With PET-OMat-S (machine-learned potential), we obtain for tetragonal RuNi₃Al₄ [P4/mmm, #123] a bulk modulus of 164 GPa.
With SevenNet-l3i5 (machine-learned potential), we obtain for Zr6Zn5In [Immm] a bulk modulus of 105 GPa.
Calculations on orthorhombic Fe₄Co₃NiPt₄ [Imm2, #44] with MACE-MPA-0 (machine-learned potential) yield a bulk modulus of 211 GPa.
Calculations on orthorhombic Ga₃Al₂AsNP₃ [C222₁, #20] with PET-OMAD-S (machine-learned potential) yield a bulk modulus of 90 GPa.
Calculations on Ir4Cu3Pd [C222] with PET-OMat-S (machine-learned potential) yield a bulk modulus of 240 GPa.
With PET-OMat-S (machine-learned potential), we obtain for tetragonal Ir₄Ni₄Pd [I4/mmm, #139] a bulk modulus of 243 GPa.
With r2SCAN meta-GGA, we obtain for La2Co2PbGe3Si2 [C2] a bulk modulus of 97 GPa.
With SevenNet-0 (machine-learned potential), we obtain for Sc2Pd2Pb [P4/mbm] a bulk modulus of 96 GPa.
With PET-OMAD-S (machine-learned potential), we obtain for MgHg2Zn2Te5 [R3m] a bulk modulus of 41 GPa.
With DFT (PBEsol), we obtain for orthorhombic K₂MgH₃F [Immm, #71] a bulk modulus of 28 GPa.
With PET-MAD-S 1.6 (machine-learned potential), we obtain for rhombohedral cesium hexafluoroiodate(V) [R3̄, #148] a bulk modulus of 14 GPa.
Calculations on K2Na2OBr2 [I4/mmm] with DFT (PBEsol) yield a bulk modulus of 19 GPa.
Calculations on Fe2CoPt3 [P2/m] with DFT (PBEsol) yield a bulk modulus of 235 GPa.
With rev-vdW-DF2, we obtain for monoclinic Ga₂TeSe [P2/m, #10] a bulk modulus of 27 GPa.
Calculations on Au4In4Sn3Bi [Pm] with DFT (PBEsol) yield a bulk modulus of 62 GPa.
Calculations on monoclinic YSc₂InN₄ [P2/m, #10] with PET-OMat-S+D3(BJ) (machine-learned potential) yield a bulk modulus of 184 GPa.
With SevenNet-l3i5 (machine-learned potential), we obtain for monoclinic V₂PtNi₈ [C2/m, #12] a bulk modulus of 226 GPa.
With SevenNet-0 (machine-learned potential), we obtain for Mn5CuGe2 [Amm2] (remark: doubtful: it relaxed to a cell whose proportions differ from the given one's by over 8%) a bulk modulus of 85 GPa.
With PET-OMAD-S (machine-learned potential), we obtain for rhombohedral Pd₂AuSi₄ [R3̄m, #166] a bulk modulus of 141 GPa.
Calculations on rhombohedral LaRh₂NiGa₄ [R3̄m, #166] with PET-OMat-S (machine-learned potential) yield a bulk modulus of 106 GPa.
With PET-MAD-S 1.6 (machine-learned potential), we obtain for tetragonal Tl₄InBr₅ [I4/m, #87] a bulk modulus of 19 GPa.
Calculations on tetragonal CdGa₂GeN₄ [I4̄2m, #121] with DFT (PBEsol) yield a bulk modulus of 174 GPa.
Calculations on trigonal Ru₂CoNi₃ [P3m1, #156] with DFT (PBEsol) yield a bulk modulus of 253 GPa.
With EAM (force field), we obtain for hexagonal Co₃PdNi₂ [P6̄m2, #187] a bulk modulus of 169 GPa.